MACE-MPA-0 (machine-learned potential) predicts that the ZnSnSbBi(112̄0) surface (space group R3m) (thickness t = 6.8 Å) has a surface energy of 0.27 J/m². r²SCAN-L gives Hf_Nb (next to 3 C and 3 N) in Nb₂MoCN₂ (space group P3m1) (1 in every 8 substituted) (remark: doubtful: it includes the strain energy of another functional's geometry) a substitution energy of -0.06 eV. HSE06 predicts that V_O (q = 0) (site 1 of 2) in Nb₃WO₆ (space group P1) (30-atom host supercell) (remark: doubtful: the cells may differ in a second way, such as a distortion that only some of them made, so their differences needn't come from the stated change) has a density of states within about 0.4 eV of the Fermi level of 0.254 states/eV per atom. r²SCAN+SOC gives Y_La (12-fold site) in MgLaSn₂ (space group I4̄2m) (1 in every 8 substituted) a density of states within about 0.4 eV of the Fermi level of 0.271 states/eV per atom. PET-OMat-S (machine-learned potential) gives Nb2W3Mo4 (space group P-3m1) an energy of formation of -0.09 eV per atom. HISS+SOC gives a slab model of the (101̄0) surface of Pd₆Sn₂Si (slab thickness of about 12 Å, indexed in the ordered cell, Pd atoms nearest the surface replaced with Ni) a work function of 4.66 eV. PBEsol+U+D3(BJ) predicts that K₆CuSi₂O₈ (space group P1̄) has a theoretical widest gap near the Fermi level of 1.543 eV and a theoretical gap between filled and empty levels of 1.543 eV. HSE06 predicts that Al_Si (next to 2 C) in SnSi₃CGe₃ (space group Pmm2) (16.7% Al substitution) has a density of states within about 0.4 eV of the Fermi level of 0.106 states/eV per atom. HSE06 gives V_Al (q = 0) in Ti₂Al (space group I4/mmm) (Ti-rich environment, 27 atoms per supercell) (remark: doubtful: it includes the strain energy of another functional's geometry) a defect formation energy of 1.07 eV. PBEsol predicts that Ti₅MoSe₈ (space group Pm) (middle dopant pair) has a density of states within about 0.4 eV of the Fermi level of 0.549 states/eV per atom and an interaction energy of the pair (negative for attraction) of -0.024 eV. r2SCAN gives V_N (q = 0) (site 2 of 5) in Al₃B₂N₅ (space group R3m) (40-atom host supercell) a mean outward shift of the defect site's first shell of neighbours of 0.072 Å and a largest shift of a host atom of 0.315 Å. r2SCAN gives vanadium on the Hf site in C14 HfMn₂ (space group P6₃/mmc) (1 in every 12 substituted) (remark: doubtful: the cells may be in different spin or electronic states, so their differences needn't come from the stated change) a substitution energy of 0.43 eV.